Computed values

r²SCAN shifted to the HSE06 gap gives MgMn2S4 (I4_1/amd, #141) a refractive index at 589 nm (across c) of 2.96 and a refractive index at 589 nm (along c) of 1.81.
r²SCAN shifted to the HSE06 gap gives CaPtF5 (C2/c) a refractive index at 589 nm (perpendicular to the bc plane) of 1.58, a refractive index at 589 nm (along b) of 1.60 and a refractive index at 589 nm (along c) of 2.43.
r²SCAN shifted to the HSE06 gap+SOC gives BiIrCl6 (C2) a refractive index at 589 nm (perpendicular to the ab plane) of 2.13, a refractive index at 589 nm (along b) of 2.32 and a refractive index at 589 nm (along a) of 2.33.
r²SCAN shifted to the HSE06 gap predicts that Ca2CuO2Br (R-3m, #166) has a refractive index at 589 nm (across c) of 1.99 and a refractive index at 589 nm (along c) of 1.90.
r²SCAN+U shifted to the HSE06 gap gives Na3FeSiO4(CO3) (P2_1/m, #11) a refractive index at 589 nm (along b) of 1.67, a refractive index at 589 nm (along a) of 1.70 and a refractive index at 589 nm (along c) of 1.73.
r²SCAN shifted to the HSE06 gap predicts that Cs2U3PuO12 (R-3m, #166) has a refractive index at 589 nm (across c) of 1.99 and a refractive index at 589 nm (along c) of 2.05.
r²SCAN+U shifted to the HSE06 gap predicts that MnInTeO6 (Pc) has a refractive index at 589 nm (at 44° from a) of 2.19, a refractive index at 589 nm (along b) of 2.23 and a refractive index at 589 nm (at 19° from c) of 2.30.
r²SCAN shifted to the HSE06 gap predicts that BaMgSn (P6_3/mmc, #194) has a refractive index at 589 nm (across c) of 2.54 and a refractive index at 589 nm (along c) of 3.49.
r²SCAN shifted to the HSE06 gap gives K2Zn2Be2Si3O11 (Imma, #74) a refractive index at 589 nm (along a) of 1.64, a refractive index at 589 nm (along b) of 1.62 and a refractive index at 589 nm (along c) of 1.62.
r²SCAN shifted to the HSE06 gap predicts that Ca2GeS3 (Immm, #71) has a refractive index at 589 nm (along a) of 2.84, a refractive index at 589 nm (along b) of 4.32 and a refractive index at 589 nm (along c) of 2.78.
r²SCAN+rVV10 shifted to the HSE06 gap predicts that NaLiPuCl6 (P-31c, #163) has a refractive index at 589 nm (across c) of 1.84 and a refractive index at 589 nm (along c) of 1.79.
r²SCAN shifted to the HSE06 gap gives FeRuTe4 (P2/m, #10) a refractive index at 589 nm (along b) of 4.61, a refractive index at 589 nm (at 26° from c) of 5.09 and a refractive index at 589 nm (at 26° from a) of 5.19.
r²SCAN shifted to the HSE06 gap gives CsB5O8 (Pnma) a refractive index at 589 nm (along a) of 1.58, a refractive index at 589 nm (along b) of 1.61 and a refractive index at 589 nm (along c) of 1.61.
r²SCAN+rVV10 shifted to the HSE06 gap predicts that CsHoCoSe3 (Cmcm, #63) has a refractive index at 589 nm (along a) of 2.65, a refractive index at 589 nm (along b) of 2.26 and a refractive index at 589 nm (along c) of 2.74.
r²SCAN+rVV10 shifted to the HSE06 gap predicts that C32H40Cl4N2Pd (P-1, #2) has a refractive index at 589 nm (at 44° from b) of 1.70, a refractive index at 589 nm (at 20° from a) of 1.80 and a refractive index at 589 nm (nearly perpendicular to the ab plane) of 1.84.
r²SCAN+rVV10 shifted to the HSE06 gap gives C13H15NO6 (P-1, #2) a refractive index at 589 nm (at 20° from b) of 1.52, a refractive index at 589 nm (at 41° from c) of 1.76 and a refractive index at 589 nm (at 49° from a) of 1.86.
r²SCAN+rVV10 shifted to the HSE06 gap predicts that C19H16N2 (P-1, #2) has a refractive index at 589 nm (at 37° from a) of 1.63, a refractive index at 589 nm (at 36° from b) of 2.08 and a refractive index at 589 nm (at 54° from b) of 2.16.
r²SCAN shifted to the HSE06 gap gives NaSr2IrO6 (P2_1/c, #14) a refractive index at 589 nm (at 61° from c) of 1.57, a refractive index at 589 nm (along b) of 1.60 and a refractive index at 589 nm (at 26° from a) of 2.95.
r²SCAN shifted to the HSE06 gap predicts that Cm2CF2 (P-3m1, #164) has a refractive index at 589 nm (across c) of 3.56 and a refractive index at 589 nm (along c) of 2.90.
r²SCAN+U+rVV10 shifted to the HSE06 gap gives Rb2WBr4F2 (C2/m, #12) a refractive index at 589 nm (at 50° from a) of 1.78, a refractive index at 589 nm (at 37° from c) of 2.00 and a refractive index at 589 nm (at 8° from b) of 2.06.
r²SCAN+rVV10 shifted to the HSE06 gap predicts that C14H14MnN10 (P2_1/c, #14) has a refractive index at 589 nm (at 33° from c) of 1.60, a refractive index at 589 nm (along b) of 2.17 and a refractive index at 589 nm (at 45° from a) of 2.43.
r²SCAN+rVV10 shifted to the HSE06 gap predicts that K2CeNpTe4 (P2/m, #10) has a refractive index at 589 nm (perpendicular to the ab plane) of 2.44, a refractive index at 589 nm (along a) of 2.76 and a refractive index at 589 nm (along b) of 2.84.
r²SCAN shifted to the HSE06 gap gives MgSn(PO4)2 (C2/m, #12) a refractive index at 589 nm (along b) of 1.67, a refractive index at 589 nm (at 27° from a) of 1.68 and a refractive index at 589 nm (at 29° from c) of 1.72.
r²SCAN+U shifted to the HSE06 gap predicts that In2UBr4Cl2 (C2/m, #12) has a refractive index at 589 nm (at 6° from c) of 2.01, a refractive index at 589 nm (along b) of 2.01 and a refractive index at 589 nm (nearly perpendicular to the bc plane) of 2.07.